First-principles data

trigonal Li2SnN2 [No. 164], applied [0001]–[1-100] shear of +1.12% / MACE-MPA-0 (machine-learned potential) (remark: without LO-TO splitting) / top optical phonon: 514 cm⁻¹